Calculated properties

clean (110) surface of tungsten, reaction Hf(NEtMe)4 → C12H31HfN4* + H* (by C-H scission; Hf(NEtMe)4 = tetrakis(ethylmethylamido)hafnium) at a full inhibitor layer of butanethiol (bound by BuSH → C4H9S* + ½ H2; 6.1 per nm²), 1.48 nm² cell, gas at 10 Pa; transition-state theory on rev-vdW-DF2//r2SCAN+rVV10 (remark: not checked against measurements; from a constrained structure, not a true saddle; the final products' energy is unknown; with estimated vibrations); log10 of the net rate per site in s⁻¹, ignoring competing reactions (150 °C): -78.9; log10 of the net rate per site in s⁻¹, ignoring competing reactions (250 °C): -65.2; log10 of the net rate per site in s⁻¹, ignoring competing reactions (350 °C): -55.9
amorphous HfO2 with 6.7 OH per nm², reaction [C6H6N]* + ZnEt2 → Et* + [C6H6N]ZnEt (ZnEt2 = diethylzinc) at a full inhibitor layer of aniline (bound by aniline + OH* → C6H6N* + H2O; 4.2 per nm²), less one molecule per cell,, 1.19 nm² cell; rev-vdW-DF2//r2SCAN+rVV10 (remark: not checked against measurements; one patch of a glass that a learned potential made); reaction energy (from the separated reactants to the adsorbed products): 0.49 eV; reaction energy (from the separated reactants to the separated products): 1.23 eV
amorphous SiO2 with 4.1 OH per nm², reaction O-[C6H15Si]* + HfCl4 → O-HfCl3* + [C6H15Si]Cl at a full inhibitor layer of (tert-butyl)(dimethylamino)dimethylsilane (bound by SiMe2(tBu)(NMe2) + H* → SiC6H15* + C2H7N; 2.1 per nm²), 1.45 nm² cell, gas at 10 Pa; transition-state theory on rev-vdW-DF2//r2SCAN+rVV10 (remark: not checked against measurements; one patch of a glass that a learned potential made; the slab has a lower form; with estimated vibrations); log10 of the rate constant of the reaction from the adsorbed state in s⁻¹ (250 °C): -10.2
pristine (100) surface of TiN, Mo(CO)6 adsorbed on a full inhibitor layer of butanoic acid (bound by nPrCOOH → C4H7O2* + ½ H2; 5.6 per nm²), 1.78 nm² cell; rev-vdW-DF2//r2SCAN+rVV10 (remark: not checked against measurements); molecular adsorption energy (negative if bound): -0.37 eV
clean (111) surface of copper, reaction [C6H6N]* + NiCp2 → C5H5* + [C6H6N]Ni(C5H5) (NiCp2 = bis(cyclopentadienyl)nickel) at a full inhibitor layer of aniline (bound by aniline → C6H6N* + ½ H2; 5.4 per nm²), less one molecule per cell,, 1.48 nm² cell; r2SCAN+rVV10 (remark: not checked against measurements); reaction energy (from the separated reactants to the separated products): 1.16 eV
clean (0001) surface of ruthenium, tris(acetylacetonato)ruthenium adsorbed on a full inhibitor layer of acetic acid (bound by AcOH → C2H3O2* + ½ H2; 7.6 per nm²), less one molecule per cell,, 1.57 nm² cell; transition-state theory on rev-vdW-DF2//r2SCAN+rVV10 (remark: not checked against measurements; with estimated vibrations); Arrhenius activation energy of molecular desorption (250 °C): 0.82 eV; log10 of the rate constant of molecular desorption in s⁻¹ (150 °C): 9.8; log10 of the rate constant of molecular desorption in s⁻¹ (250 °C): 11.7; log10 of the rate constant of molecular desorption in s⁻¹ (350 °C): 12.9